Computed values

Formula & System & Method & Remark & Result \\
\hline
acetic acid adsorbed on fluorinated monoclinic HfO2(001), with 7.6 bridging F per nm² & adsorbed without dissociation, 0.95/nm² & r2SCAN+rVV10 & one of several forms of this termination; the surface is metastable, as it has a lower form & deformation energy of the surface 0.36 eV; deformation energy of the adsorbate 0.32 eV; interaction energy of the deformed adsorbate and surface -2.39 eV; nonlocal dispersion term of the adsorption energy -0.26 eV \\
SiCl4 adsorbed on zinc-blende ZnS(110), with one H2S for each top Zn, a third of them split into SH and H & coverage 0.82 per nm², intact & r2SCAN+rVV10 & - & deformation energy of the surface 0.01 eV; deformation energy of the adsorbate 0.01 eV; interaction energy of the deformed adsorbate and surface -0.41 eV; nonlocal dispersion term of the adsorption energy -0.29 eV; zero-point energy change on adsorption 0.01 eV; highest harmonic wavenumber of the adsorbate 612 cm-1 \\
Hf(NMe2)4 adsorbed on bare C54-TiSi2(001) & coverage 0.64 per nm², intact & r2SCAN+rVV10 & the thin slab distorts; the surface is metastable, as it has a lower form & deformation energy of the surface 0.43 eV; deformation energy of the adsorbate 3.28 eV; interaction energy of the deformed adsorbate and surface -7.17 eV; nonlocal dispersion term of the adsorption energy -1.07 eV \\
octafluorocyclobutane adsorbed on fluorinated α-Al2O3(0001), with 15.3 bridging F per nm² & adsorbed without dissociation, 0.73/nm² & r2SCAN+rVV10 & - & deformation energy of the surface 0.00 eV; deformation energy of the adsorbate 0.00 eV; interaction energy of the deformed adsorbate and surface -0.33 eV; nonlocal dispersion term of the adsorption energy -0.25 eV \\
SiMe3Cl adsorbed on bare wurtzite ZnO(10-10) & adsorbed without dissociation, 0.75/nm² & r2SCAN+rVV10 & at best metastable, as a reacted form is lower in r2SCAN+rVV10 & deformation energy of the surface 0.11 eV; deformation energy of the adsorbate 0.07 eV; interaction energy of the deformed adsorbate and surface -1.14 eV; nonlocal dispersion term of the adsorption energy -0.37 eV \\
thiophene adsorbed on bare monoclinic WO3(001) & adsorbed without dissociation, 0.92/nm² & r2SCAN+rVV10 & - & deformation energy of the surface 0.10 eV; deformation energy of the adsorbate 0.01 eV; interaction energy of the deformed adsorbate and surface -0.92 eV; nonlocal dispersion term of the adsorption energy -0.39 eV \\
SF$_{4}$ on Si$_{0.5}$Ge$_{0.5}$(100)-(2×1):H, one H on every dimer atom & adsorbed without dissociation, 0.82/nm² & r2SCAN+rVV10 & one random arrangement of the alloy; at best metastable, as a reacted form is lower in r2SCAN+rVV10 & deformation energy of the surface 0.01 eV; deformation energy of the adsorbate 0.01 eV; interaction energy of the deformed adsorbate and surface -0.33 eV; nonlocal dispersion term of the adsorption energy -0.20 eV; zero-point energy change on adsorption 0.01 eV; highest harmonic wavenumber of the adsorbate 841 cm-1 \\
SiHMe3 adsorbed on dried amorphous SiO2, with strained, exposed Si and 1.4 free OH per nm² & adsorbed without dissociation, 0.69/nm² & r2SCAN+rVV10 & one small patch, and a learned potential made the glass; the surface is metastable, as it has a lower form; at best metastable, as a reacted form is lower in r2SCAN+rVV10 & deformation energy of the surface 0.56 eV; deformation energy of the adsorbate 0.16 eV; interaction energy of the deformed adsorbate and surface -1.33 eV; nonlocal dispersion term of the adsorption energy -0.29 eV \\
Ru(EtCp)2 adsorbed on bare anatase TiO2(101) & adsorbed without dissociation, 0.52/nm² & r2SCAN+rVV10 & - & deformation energy of the surface 0.10 eV; deformation energy of the adsorbate 0.09 eV; interaction energy of the deformed adsorbate and surface -1.13 eV; nonlocal dispersion term of the adsorption energy -0.62 eV \\
SiH$_{2}$Cl$_{2}$/H:4H-SiC(0001), with each top-layer Si bonded to a single H & adsorbed without dissociation, 1.02/nm² & r2SCAN+rVV10 & - & deformation energy of the surface 0.00 eV; deformation energy of the adsorbate 0.00 eV; interaction energy of the deformed adsorbate and surface -0.24 eV; nonlocal dispersion term of the adsorption energy -0.19 eV; zero-point energy change on adsorption 0.01 eV; highest harmonic wavenumber of the adsorbate 2276 cm-1 \\
AlMe2Cl adsorbed on Si(111), with one CH3 on each top Si atom & adsorbed without dissociation, 0.87/nm² & r2SCAN+rVV10 & - & deformation energy of the surface 0.01 eV; deformation energy of the adsorbate 0.05 eV; interaction energy of the deformed adsorbate and surface -0.54 eV; nonlocal dispersion term of the adsorption energy -0.26 eV \\
OH adsorbate on a substrate-free MoS$_{2}$ monolayer & adsorbed without dissociation, 0.72/nm² & r2SCAN+rVV10 & - & deformation energy of the surface 0.02 eV; deformation energy of the adsorbate 0.00 eV; interaction energy of the deformed adsorbate and surface -0.53 eV; nonlocal dispersion term of the adsorption energy -0.10 eV; zero-point energy change on adsorption 0.10 eV; highest harmonic wavenumber of the adsorbate 3717 cm-1 \\
MoO$_{2}$Cl$_{2}$ on unpassivated, bare Ir(111) & adsorbed without dissociation, 0.98/nm² & r2SCAN+rVV10 & partly dissociated, with a bond stretched by over 18%; at best metastable, as a reacted form is lower in r2SCAN+rVV10 & deformation energy of the surface 0.27 eV; deformation energy of the adsorbate 3.77 eV; interaction energy of the deformed adsorbate and surface -6.37 eV; nonlocal dispersion term of the adsorption energy -0.73 eV; zero-point energy change on adsorption 0.01 eV; highest harmonic wavenumber of the adsorbate 994 cm-1 \\
Zr(NEtMe)4 adsorbed on amorphous Si3N4 with 4.3 NH2 and 4.3 NH per nm² & adsorbed without dissociation, 0.43/nm² & r2SCAN+rVV10 & one small patch, and a learned potential made the glass; the surface is metastable, as it has a lower form; a bond of the surface opens & deformation energy of the surface 2.65 eV; deformation energy of the adsorbate 1.47 eV; interaction energy of the deformed adsorbate and surface -5.86 eV; nonlocal dispersion term of the adsorption energy -0.90 eV \\
MoCl$_{5}$ adsorbed on the clean, buckled-dimer Ge(100)-p(2×2) surface & adsorbed without dissociation, 0.78/nm² & r2SCAN+rVV10 & - & deformation energy of the surface 1.24 eV; deformation energy of the adsorbate 2.02 eV; interaction energy of the deformed adsorbate and surface -6.61 eV; nonlocal dispersion term of the adsorption energy -0.54 eV; zero-point energy change on adsorption 0.01 eV; highest harmonic wavenumber of the adsorbate 391 cm-1 \\
O3 adsorbed on TiN(111), with a full layer of O in the places of the next N & coverage 1.08 per nm², intact & r2SCAN+rVV10 & an idealized termination; at best metastable, as a reacted form is lower in r2SCAN+rVV10; a bond of the surface opens & deformation energy of the surface 2.88 eV; deformation energy of the adsorbate 1.56 eV; interaction energy of the deformed adsorbate and surface -8.03 eV; nonlocal dispersion term of the adsorption energy -0.05 eV; zero-point energy change on adsorption 0.04 eV; highest harmonic wavenumber of the adsorbate 934 cm-1 \\
SiMe3Cl adsorbed on Co(0001), with a full layer of H in fcc hollows & coverage 1.19 per nm², intact & r2SCAN+rVV10 & - & deformation energy of the surface 0.00 eV; deformation energy of the adsorbate 0.00 eV; interaction energy of the deformed adsorbate and surface -0.40 eV; nonlocal dispersion term of the adsorption energy -0.33 eV \\
WCl$_{6}$ on an initially clean (111) surface of CoSi$_{2}$, topmost layers Si-Co-Si & adsorbed without dissociation, 0.91/nm² & r2SCAN+rVV10 & at best metastable, as a reacted form is lower in r2SCAN+rVV10 & deformation energy of the surface 0.28 eV; deformation energy of the adsorbate 1.26 eV; interaction energy of the deformed adsorbate and surface -3.49 eV; nonlocal dispersion term of the adsorption energy -0.57 eV \\
GaMe3 adsorbed on fluorinated bixbyite In2O3(111), with 10.1 F per nm² & adsorbed without dissociation, 0.56/nm² & r2SCAN+rVV10 & one of several forms of this termination; at best metastable, as a reacted form is lower in r2SCAN+rVV10; a bond of the surface opens & deformation energy of the surface 0.81 eV; deformation energy of the adsorbate 0.62 eV; interaction energy of the deformed adsorbate and surface -2.59 eV; nonlocal dispersion term of the adsorption energy -0.38 eV \\
adsorbed CO on β-Ga$_{2}$O$_{3}$(010) after fluorination to 2.9 terminal plus 8.7 bridging F per nm² & adsorbed without dissociation, 0.73/nm² & r2SCAN+rVV10 & the surface is metastable, as it has a lower form & deformation energy of the surface 0.22 eV; deformation energy of the adsorbate 0.00 eV; interaction energy of the deformed adsorbate and surface -1.06 eV; nonlocal dispersion term of the adsorption energy -0.12 eV; zero-point energy change on adsorption 0.07 eV; highest harmonic wavenumber of the adsorbate 2279 cm-1 \\
Sn(NMe2)4 adsorbed on bare monoclinic ZrO2(-111) & adsorbed without dissociation, 0.75/nm² & r2SCAN+rVV10 & - & deformation energy of the surface 1.09 eV; deformation energy of the adsorbate 1.72 eV; interaction energy of the deformed adsorbate and surface -6.10 eV; nonlocal dispersion term of the adsorption energy -1.12 eV \\
Ge2H6 adsorbed on bare Cu(111) & coverage 1.14 per nm², intact & r2SCAN+rVV10 & partly dissociated, with a bond stretched by over 18%; at best metastable, as a reacted form is lower in r2SCAN+rVV10 & deformation energy of the surface 0.15 eV; deformation energy of the adsorbate 2.59 eV; interaction energy of the deformed adsorbate and surface -4.03 eV; nonlocal dispersion term of the adsorption energy -0.50 eV \\
pyridine adsorbed on bare rutile SnO2(110) & adsorbed without dissociation, 0.78/nm² & r2SCAN+rVV10 & - & deformation energy of the surface 0.31 eV; deformation energy of the adsorbate 0.04 eV; interaction energy of the deformed adsorbate and surface -2.41 eV; nonlocal dispersion term of the adsorption energy -0.37 eV \\
atomic F adsorbed on bare tetragonal SrTiO3(001), SrO-ended & adsorbate density 0.83 nm^-2 & r2SCAN+rVV10 & the real surface's reconstruction is left out & deformation energy of the surface 1.28 eV; interaction energy of the deformed adsorbate and surface -4.54 eV; nonlocal dispersion term of the adsorption energy -0.03 eV; zero-point energy change on adsorption 0.04 eV; highest harmonic wavenumber of the adsorbate 271 cm-1 \\
H$_{2}$O adsorbate on a clean NiSi(010) substrate, space group Pnma (No. 62, standard setting), b shortest & adsorbed without dissociation, 0.89/nm² & r2SCAN+rVV10 & the thin slab distorts; the surface is metastable, as it has a lower form & deformation energy of the surface 0.05 eV; deformation energy of the adsorbate 0.07 eV; interaction energy of the deformed adsorbate and surface -0.93 eV; nonlocal dispersion term of the adsorption energy -0.14 eV; zero-point energy change on adsorption 0.06 eV; highest harmonic wavenumber of the adsorbate 3671 cm-1 \\
atomic F adsorbed on AlN(0001), with three F for every four top Al atoms & adsorbate density 1.00 nm^-2 & r2SCAN+rVV10 & the slab has an unscreened polarization field; a bond of the surface opens & deformation energy of the surface 2.98 eV; interaction energy of the deformed adsorbate and surface -6.05 eV; nonlocal dispersion term of the adsorption energy -0.10 eV; zero-point energy change on adsorption 0.05 eV; highest harmonic wavenumber of the adsorbate 464 cm-1 \\
AsH$_{3}$ on Mo(110) precovered with 0.5 ML O in threefold hollow sites, (2×1) cell & adsorbed without dissociation, 0.89/nm² & r2SCAN+rVV10 & at best metastable, as a reacted form is lower in r2SCAN+rVV10 & deformation energy of the surface 0.17 eV; deformation energy of the adsorbate 0.10 eV; interaction energy of the deformed adsorbate and surface -1.16 eV; nonlocal dispersion term of the adsorption energy -0.27 eV; zero-point energy change on adsorption 0.07 eV; highest harmonic wavenumber of the adsorbate 2259 cm-1 \\
adsorbed HfCl$_{4}$ on clean TiC(100) & adsorbed without dissociation, 0.82/nm² & r2SCAN+rVV10 & - & deformation energy of the surface 0.45 eV; deformation energy of the adsorbate 2.56 eV; interaction energy of the deformed adsorbate and surface -5.85 eV; nonlocal dispersion term of the adsorption energy -0.69 eV; zero-point energy change on adsorption 0.04 eV; highest harmonic wavenumber of the adsorbate 328 cm-1 \\
adsorbed N$_{2}$ on clean NiAl(110) & adsorbed without dissociation, 1.08/nm² & r2SCAN+rVV10 & - & deformation energy of the surface 0.28 eV; deformation energy of the adsorbate 0.02 eV; interaction energy of the deformed adsorbate and surface -0.51 eV; nonlocal dispersion term of the adsorption energy -0.12 eV; zero-point energy change on adsorption 0.06 eV; highest harmonic wavenumber of the adsorbate 2242 cm-1 \\
RuO$_{4}$ on unpassivated, bare Rh(111) & adsorbed without dissociation, 1.01/nm² & r2SCAN+rVV10 & partly dissociated, with a bond stretched by over 18%; at best metastable, as a reacted form is lower in r2SCAN+rVV10 & deformation energy of the surface 0.47 eV; deformation energy of the adsorbate 7.23 eV; interaction energy of the deformed adsorbate and surface -11.26 eV; nonlocal dispersion term of the adsorption energy -0.59 eV; zero-point energy change on adsorption -0.03 eV; highest harmonic wavenumber of the adsorbate 969 cm-1 \\